{"formula": "Si(100)-(2×1) with two Cl per dimer, one on each dimer atom", "case": "reaction Hf(MeCp)2Me(OMe) → HfC13H17O(Cl)* + CH3* (in which the surface's Si-Cl bond parts, with what it took from the surface in brackets; Hf(MeCp)2Me(OMe) = methoxo(methyl)bis(methylcyclopentadienyl)hafnium), simulation cell cross-section 1.18 nm²", "xc": "r2SCAN+rVV10", "remark": "a product has no bond to the surface, and might desorb", "length of the new C-Si bond in the product [Å]": 1.87}